## SrCuSb in P6_3/mmc, hole transport
HSE06 + SOC results
thermopower at 300 K for a doping level of 1e+18 cm⁻³: 253 μV/K
thermopower at 300 K for a doping level of 1e+19 cm⁻³: 98 μV/K
thermopower at 300 K for a doping level of 1e+20 cm⁻³: 38 μV/K